Calculations on Nb3WMo4 (space group P4/mmm, No. 123) with DFT-r2SCAN yield a Fermi-level DOS including spin-orbit effects of 0.53 per eV per atom.